Computed values

formula; space group; functional; remark; mixing energy relative to ScCu2O4 and LuCu2O4 in the I41/a structure [meV per atom]
tetragonal LuScCu4O8; No. 82; vdW-DF2; doubtful: it includes the strain energy of another functional's geometry; 1.514